{"formula": "BaHgS2 (barium mercury sulfide)", "sg": "Pmc21, orthorhombic", "case": "temperature: 100", "xc": "Boltzmann equation in r2SCAN", "BTE-calculated mean phonon thermal conductivity κph at 100 K using the r²SCAN functional [W m⁻¹ K⁻¹]": 3.11, "lowest directional κL at 100 K (r2SCAN, phonon BTE) [W m⁻¹ K⁻¹]": 2.07, "κph anisotropy ratio (max/min, 100 K, r2SCAN-BTE)": 2.10, "mean ratio of phonon line width to phonon frequency at 100 K (DFT-BTE, r2SCAN) [%]": 0.97, "fractional contribution of intermode tunnelling to κph at T = 100 K from the phonon Boltzmann equation in r2SCAN [%]": 1.87}
{"formula": "olivine-type SnMg2S4", "xc": "DFT (r2SCAN)", "BTE-calculated LTC along the a axis at 300 K using r2SCAN [W m⁻¹ K⁻¹]": 1.92, "κ_lat,b (300 K, BTE, r2SCAN) [W m⁻¹ K⁻¹]": 2.85, "c-axis phonon thermal conductivity κph at T = 300 K (Boltzmann transport equation, r²SCAN meta-GGA) [W m⁻¹ K⁻¹]": 3.51, "cutoff MFP giving half of the total lattice thermal conductivity at 300 K by the BTE with the r2SCAN meta-GGA [nm]": 33.6, "mean κ_lat at 300 K with no phonon–isotope scattering (r2SCAN phonon BTE) [W m⁻¹ K⁻¹]": 2.81, "4-phonon to total scattering rate ratio for heat-carrying modes (phonon BTE, r2SCAN, 300 K) [%]": 6.4}
{"formula": "stannite-type InZn2CuS4", "xc": "AMSET without the carriers' screening of phonons (r2SCAN's bands fitted to HSE06's, with spin-orbit coupling)", "POP share of the total hole scattering rate at 600 K (pure crystal) [%]": 96, "AMSET p-type PF_best/PF_worst at 600 K and the optimal doping for the best axis": 1.0, "(S²σ)_max for hole doping along the highest-PF axis (AMSET, T = 600 K) [μW/(cm K²)]": 17.7, "σ (p = 10¹⁹ cm⁻³, 600 K, AMSET) [S/cm]": 15, "AMSET-calculated mobility at 600 K for a hole concentration of 10¹⁹ cm⁻³ [cm²/Vs]": 9}
{"formula": "ZrOS", "sg": "P213", "xc": "hybrid DFT (HSE06)", "computed Eg (direct) [eV]": 4.24, "computed band gap with SOC [eV]": 3.49}
{"formula": "delta-Sb2Te", "case": "gap: HSE06", "xc": "r2SCAN+D4, with independent particles", "layer thickness d (OD = 3, λ = 193 nm) [nm]": 75, "thin-film refractive index (n) at λ = 193 nm": 1.04, "Im(ñ) of the film at 193 nm": 1.49}
{"formula": "Ba2UO5", "sg": "C2/c", "xc": "hybrid DFT (HSE06)", "average volume per atom [Å³ per atom]": 18.1}
{"formula": "GaZnON", "sg": "Pmc21, orthorhombic", "xc": "strained cells' levels (r2SCAN, without spin-orbit coupling)", "DP constant for holes [eV]": 2.9}
{"formula": "ordered Mg0.5Zn0.5Te0.5Se0.5(11-20) surface", "sg": "P3m1, trigonal", "xc": "DFT (r2SCAN)", "surface energy σ [J/m^2]": 0.38}
{"formula": "LaCoGe2", "sg": "Cmcm", "xc": "DFT (r2SCAN)", "crystallographic density Dx [g cm⁻³]": 7.34, "formation energy ΔEcp relative to the most competing phases [meV per atom]": -22, "electronic density of states at the Fermi level N(EF) [per eV per atom]": 0.33}
{"formula": "Ta2SiC", "sg": "P63/mmc, hexagonal", "xc": "r2SCAN, from the Fermi surface", "average plasma frequency [eV]": 4.58}
{"formula": "ScNbSi", "sg": "Pnma", "case": "(001) surface", "xc": "DFT (r2SCAN)", "surface energy σ [J/m^2]": 1.92}
{"formula": "Sc4TaN5", "sg": "Immm", "xc": "Eliashberg theory (on r2SCAN's linear response, with PBEsol's spin-orbit correction)", "γ (r2SCAN, with SOC correction if any) [mJ/(mol K²)]": 7.31, "superconducting transition temperature from anisotropic Eliashberg theory in r2SCAN, including any correction for spin-orbit coupling [K]": 12.6, "λe-ph": 0.77, "isotropic Migdal–Eliashberg critical temperature [K]": 6.6, "spread of the SC gap Δ(k) over the FS (r2SCAN, incl. any SOC correction) [%]": 191, "r2SCAN London penetration depth λL in the clean limit, including any SOC correction [nm]": 59}
{"formula": "Ba3Mg3TeO14P2", "sg": "P321, trigonal", "xc": "hybrid DFT (HSE06)", "computed band-gap energy [eV]": 5.55}
{"formula": "TaNb2In", "sg": "Cmmm", "case": "gap: HSE06", "xc": "an index that was given by hand", "remark": "with an index that was given by hand", "best focus (BF) difference between two pitches on the photomask [nm]": 5.3, "layer thickness d (OD = 3, λ = 193 nm) [nm]": 36, "photomask dense-line image contrast [%]": 94.7, "thin-film refractive index (n) at λ = 193 nm": 2.60}
{"formula": "baddeleyite-type NbON", "sg": "P21/c, monoclinic", "xc": "BSE on r2SCAN", "N K-edge XLD [Mb]": 1.46, "redshift of the first nitrogen K-edge peak from the conduction band onset by the Bethe-Salpeter equation [eV]": -3.1}
{"formula": "HoPtGe2 (holmium platinum germanide)", "sg": "Immm, orthorhombic", "xc": "DFT (r2SCAN)", "remark": "4f moments left out", "magnetization M [Bohr magnetons per atom]": 0.00}
{"formula": "NaCaP (sodium calcium phosphide)", "sg": "P-62m, hexagonal", "case": "(20-21) facet", "xc": "DFT (r2SCAN)", "surface energy σ [J/m^2]": 0.75}
{"formula": "ZnCa2AsN", "sg": "P21/m, monoclinic", "xc": "hybrid DFT (HSE06)", "computed band-gap energy [eV]": 1.46}
{"formula": "Y3BCl3", "sg": "I4132, cubic", "xc": "DFT (r2SCAN)", "width of the photon-energy range with indefinite permittivity [eV]": 0.00, "chroma in the L*a*b* color space": 4, "lightness L*": 51, "a* value": 0.00, "b* value": 4.5, "lowest of the three principal plasma energies [eV]": 1.99}
{"formula": "Cs2ZrSe3 (cesium zirconium selenide)", "sg": "Cmcm, orthorhombic", "xc": "hybrid DFT (HSE06)", "computed Eg (direct) [eV]": 2.21, "computed band gap with SOC [eV]": 2.18}
{"formula": "double perovskite MoZnSr2O6", "sg": "I4/m, tetragonal", "xc": "r2SCAN+rVV10", "crystallographic density Dx [g cm⁻³]": 5.85, "formation energy ΔEcp relative to the most competing phases [meV per atom]": -13, "cohesive energy Ec [eV/atom]": 5.52}
{"formula": "MgRu2Si2 (magnesium ruthenium silicide)", "sg": "I4/mmm, tetragonal", "xc": "DFT (r2SCAN)", "E_form [eV/atom]": -0.54}
{"formula": "defect chalcopyrite Ga2CdTe4", "xc": "r2SCANh", "computed band-gap energy [eV]": 2.11}
{"formula": "FeCo6", "sg": "C2/m", "xc": "DFT (r2SCAN)", "E_form [eV/atom]": -0.06}